Computed values

1. Si(001)-(2×1):H surface with SB steps of the rebonded type, bare only at the reaction site, reaction SiH4(g) → SiH3* + H* (dissociative adsorption) at two neighbouring rebonded atoms at a step's foot (bare Ge and bare Ge), A = 4.73 nm² per surface cell: transition-state theory on HSE06-D3(BJ)//r2SCAN+rVV10 (remark: r2SCAN+rVV10 missed its lab check on barriers) log10 of the rate constant of crossing the barrier in s⁻¹ (from the adsorbed state, 800 °C) 11.3, log10 of the rate constant of crossing the barrier in s⁻¹ (from the adsorbed state, 1000 °C) 11.4
2. α-quartz SiO2(0001) with 9.7 geminal silanols per nm², etch step (*O)2Si(OH)2 + HF(g) + H2O(g) → (*O)SiF(OH)2 + *OH + H2O(g) (HF breaking the Si-O back bond, with H2O as the proton's relay), 1.44 nm² cell: transition-state theory on rev-vdW-DF2//r2SCAN+rVV10 (remark: r2SCAN+rVV10 missed its lab check on barriers; the products lie above the transition state) log10 of the rate constant of crossing the barrier in s⁻¹ (from the adsorbed state, 25 °C) -15.2, log10 of the rate constant of crossing the barrier in s⁻¹ (from the adsorbed state, 250 °C) -3.9, log10 of the rate constant of crossing the barrier in s⁻¹ (from the adsorbed state, 600 °C) 2.1
3. otherwise H-covered Si(001)-2×1, strained by +3.0% in its plane, reaction Cl* + H* → HCl(g) (recombinative desorption; both atoms leave one Si atom) with both atoms from the first of two neighbouring top atoms that aren't dimerised (SiH-Cl and SiH-H), 2.51 nm² cell: transition-state theory on rev-vdW-DF2//r2SCAN+rVV10 (remark: r2SCAN+rVV10 missed its lab check on barriers) log10 of the rate constant of crossing the barrier in s⁻¹ (400 °C) -4.3, log10 of the rate constant of crossing the barrier in s⁻¹ (600 °C) -0.1, log10 of the rate constant of crossing the barrier in s⁻¹ (800 °C) 2.5, log10 of the rate constant of crossing the barrier in s⁻¹ (1000 °C) 4.3